DFT results

[hybrid DFT (HSE06)] BaSrTi₂O₆ (BST50) [P4/mmm], +2.4% axial strain along [100] at fixed cross-section: calculated E_gap = 3.10 eV [experimental value: Ba0.5Sr0.5TiO3 (alloy, Pm-3m): optical gap = 3.2 eV (film, spin-coated at 8000 rpm on Si(100), annealed 850 C, reflectance Tauc plot)]
[DFT-LDA] In₄PBi₃ [Amm2], ε_[010] = +1%, uniaxial: calculated E_gap = 0.00 eV
[HSE06+D3(BJ)] Al2GaP2As [P3m1]: calculated E_gap = 1.90 eV
[hybrid DFT (HSE06)] alpha-MgCl2 [R-3m]: calculated E_gap = 6.99 eV [experimental value: band gap = 9.2 eV]
[DFT (PBE)] ZnGeN2 [P21/c], +2% uniaxial strain along [100]: calculated E_gap = 1.45 eV [experimental value: unstrained ZnGeN2 (orthorhombic, Pna21): band gap = 3.3 eV]
[hybrid DFT (HSE06)] HfZr₂TiO₈ [Cmm2], (001) in-plane biaxial strain of -4.5%, no out-of-plane cell relaxation: calculated E_gap = 4.64 eV
[DFT (PBEsol)] InHgAsS₃ [Cc], +1.5% (001) biaxial strain: calculated E_gap = 0.84 eV
[r2SCAN+rVV10] PdPt [R-3m], in the PdNi lattice: calculated E_gap = 0.00 eV
[DFT-LDA] In₂PCl [Pmn2₁]: calculated E_gap = 0.36 eV
[GW (G0W0 from PBE)] 2H-silicon, ε_[1-100] = -1.2%, uniaxial: calculated E_gap = 0.77 eV [experimental value: unstrained Si (4H, P63/mmc): optical gap = 1.2 eV (single crystal)]
[DFT-LDA] Cs₂SnBr₆ (cesium hexabromostannate) [Fm-3m], in the Cs₂SnI₆ lattice: calculated E_gap = 1.31 eV
[GW (G0W0 from PBE)] YScO₃ (yttrium scandate) [P3m1], at 4.5 GPa: calculated E_gap = 5.66 eV [experimental value: YScO3 (phase not stated): band gap = 5.8 eV (film, co-sputtered on Ge)]